DFT results

Task: estimate the r2SCAN+DMFT at 600 K with no U on the anions, paramagnetic result for Ti4Si2N7 in P-3m1 (double counting: following, kelvin: 600, wavelength: 555).
Answer: energy of the lowest-lying plasmon mode within DMFT (polarisation-averaged or polarised along the best-conducting direction) 1.96 eV

Task: estimate the r2SCAN+DMFT at 600 K with no U on the anions, paramagnetic result for Sr3RuO5 in P4/mmm (double counting: following, bands: r2scan, kelvin: 600, wavelength: 633).
Answer: energy of the lowest-lying plasmon mode within DMFT (polarisation-averaged or polarised along the best-conducting direction) 1.53 eV

Task: estimate the r2SCAN+DMFT at 600 K with no U on the anions, paramagnetic result for Ni3In2SbO8 in R-3m (double counting: following, bands: r2scan, kelvin: 600, wavelength: 5000).
Answer: energy of the lowest-lying plasmon mode within DMFT (polarisation-averaged or polarised along the best-conducting direction) 1.48 eV

Q: What does r2SCAN+DMFT at 600 K with no U on the anions, paramagnetic give for SrNd3Ti4O12 in Pm (double counting: following, bands: r2scan, kelvin: 600, wavelength: 5000)?
A: The energy of the lowest-lying plasmon mode within DMFT (polarisation-averaged or polarised along the best-conducting direction) is 1.24 eV.

Task: estimate the r2SCAN+DMFT at 600 K with no U on the anions, paramagnetic result for TiTaO4 in Cmmm (double counting: following, bands: r2scan, kelvin: 600, wavelength: 5000).
Answer: energy of the lowest-lying plasmon mode within DMFT (polarisation-averaged or polarised along the best-conducting direction) 1.64 eV

Task: estimate the r2SCAN+DMFT at 600 K with no U on the anions, paramagnetic result for Ti3TaO8 in P-4m2 (double counting: following, bands: r2scan, kelvin: 600, wavelength: 633).
Answer: energy of the lowest-lying plasmon mode within DMFT (polarisation-averaged or polarised along the best-conducting direction) 1.45 eV

Task: estimate the r2SCAN+DMFT at 600 K with no U on the anions, paramagnetic result for Sr2LaTi3O9 in P-3c1 (double counting: following, bands: r2scan, kelvin: 600, wavelength: 5000).
Answer: energy of the lowest-lying plasmon mode within DMFT (polarisation-averaged or polarised along the best-conducting direction) 1.17 eV

Task: estimate the r2SCAN+DMFT at 600 K with no U on the anions, paramagnetic result for Ba3LaTi4O12 in P6_3/mmc.
Answer: energy of the lowest-lying plasmon mode within DMFT (polarisation-averaged or polarised along the best-conducting direction) 1.07 eV